Calculated properties

When BaPd2Sb2 (P4/mmm) ((001) biaxial strain, ε_∥ = +2%, ε_⊥ = 0) is calculated with GGA-PBEsol, the frequency of the lowest Γ-point optical mode (negative values denote imaginary frequencies) is 43.89 cm⁻¹.
We ran GGA-PBEsol on MgYLuO4 (I4mm) and found that its frequency of the lowest Γ-point optical mode (negative values denote imaginary frequencies) is -134.4 cm⁻¹ and its average ε_∞ is 4.547.
When 3R-tungsten disulfide (R3m) (+2.4% shear deformation between [1-100] and [0001]) is calculated with LDA, the frequency of the lowest Γ-point optical mode (negative values denote imaginary frequencies) is 300.4 cm⁻¹.
We ran SevenNet-0+D3(BJ) (machine-learned potential) on CaF2 (Fm-3m) (+2% biaxial strain in the (001) plane, other dimensions held) and found that its frequency of the lowest Γ-point optical mode (negative values denote imaginary frequencies) is 192.5 cm⁻¹.
When ordered Ge0.75Si0.25 (P-3m1) (uniaxial [0001] strain of +1.6%) is calculated with Tersoff (force field), the frequency of the lowest Γ-point optical mode (negative values denote imaginary frequencies) is 79.33 cm⁻¹.
When SnSi7C8 (P3m1) is calculated with PET-MAD-S 1.6 (machine-learned potential), the frequency of the lowest Γ-point optical mode (negative values denote imaginary frequencies) is 78.13 cm⁻¹.
When Ge3Si3N8 (Imm2) is calculated with GGA-PBE, the frequency of the lowest Γ-point optical mode (negative values denote imaginary frequencies) is 168.9 cm⁻¹, the average ε_∞ is 6.124 and the static refractive index n(0) averaged over directions is 2.475.
We ran SevenNet-0+D3(BJ) (machine-learned potential) on ordered TiSi0.5Ge0.5O4 (Imm2) and found that its frequency of the lowest Γ-point optical mode (negative values denote imaginary frequencies) is 119.7 cm⁻¹.
We ran SevenNet-l3i5 (machine-learned potential) on NaLiBi2O6 (R3) and found that its frequency of the lowest Γ-point optical mode (negative values denote imaginary frequencies) is 83.20 cm⁻¹.
When Nb2Ti2CN3 (Cmmm) is calculated with PET-MAD-S 1.6 (machine-learned potential), the frequency of the lowest Γ-point optical mode (negative values denote imaginary frequencies) is 118.1 cm⁻¹.
We ran GGA-PBE on RbLuSe2 (R-3m) (+6.75% shear deformation between [11-20] and [1-100]) and found that its frequency of the lowest Γ-point optical mode (negative values denote imaginary frequencies) is 58.65 cm⁻¹.
When SiC (R3m) is calculated with GGA-PBEsol, the frequency of the lowest Γ-point optical mode (negative values denote imaginary frequencies) is 103.7 cm⁻¹.
We ran GGA-PBEsol on ordered Cd0.5Zn0.5S0.75Se0.25 (P3m1) and found that its frequency of the lowest Γ-point optical mode (negative values denote imaginary frequencies) is 35.12 cm⁻¹.
When ordered AlSb0.25As0.75 (P-43m) ((001) biaxial strain, ε_∥ = +1.5%, ε_⊥ = 0) is calculated with GGA-PBE, the frequency of the lowest Γ-point optical mode (negative values denote imaginary frequencies) is 85.62 cm⁻¹.
We ran GGA-PBEsol on MgSiAs2 (R-3m) (+2% biaxial strain in the (0001) plane) and found that its frequency of the lowest Γ-point optical mode (negative values denote imaginary frequencies) is 115.2 cm⁻¹.
When antifluorite sodium sulfide (+0.8% equibiaxial strain in (001)) is calculated with RPBE, the frequency of the lowest Γ-point optical mode (negative values denote imaginary frequencies) is 186.8 cm⁻¹.
We ran MACE-MPA-0+D3(BJ) (machine-learned potential) on ScGaO3 (Pm-3m) and found that its frequency of the lowest Γ-point optical mode (negative values denote imaginary frequencies) is -321.5 cm⁻¹.
When gamma-CuI (F-43m) (-1.5% biaxial strain in the (111) plane) is calculated with GGA-PBEsol, the frequency of the lowest Γ-point optical mode (negative values denote imaginary frequencies) is 151.2 cm⁻¹.
When ordered In0.5Al0.5As0.5Sb0.5 (Pmm2) (uniaxial [001] strain of +3.6%) is calculated with vdW-DF-cx, the frequency of the lowest Γ-point optical mode (negative values denote imaginary frequencies) is 53.70 cm⁻¹.
When ordered Mg0.5Zn0.5O (Pmc21) is calculated with GGA-PBE, the frequency of the lowest Γ-point optical mode (negative values denote imaginary frequencies) is 101.4 cm⁻¹ and the average ε_∞ is 3.688.
We ran vdW-DF-C09 on NaAgO2 (C2/m) (+3% shear strain between [010] and [100]) and found that its frequency of the lowest Γ-point optical mode (negative values denote imaginary frequencies) is 157.1 cm⁻¹.
When ordered Ge0.625Si0.375 (P3m1) (uniaxial [11-20] strain of -2.4%) is calculated with Tersoff (force field), the frequency of the lowest Γ-point optical mode (negative values denote imaginary frequencies) is 78.80 cm⁻¹.
When ordered Mg0.25Zn0.75O (P3m1) (+2.4% equibiaxial strain in (11-20)) is calculated with PET-OMat-S (machine-learned potential), the frequency of the lowest Γ-point optical mode (negative values denote imaginary frequencies) is 71.59 cm⁻¹.
We ran PBE+D3(BJ) on MoCrS4 (P-6m2) (+1.2% equibiaxial strain in (0001)) and found that its frequency of the lowest Γ-point optical mode (negative values denote imaginary frequencies) is 36.81 cm⁻¹.